Hf6TaCr3B8 (P6/mmm) by DFT (PBE) -> enthalpy of formation -0.64 eV/atom
ordered Zr0.5Hf0.5N (P4/mmm) by DFT (PBEsol) (remark: without LO-TO splitting) -> highest phonon wavenumber at q = 0 (without LO–TO splitting) 526 1/cm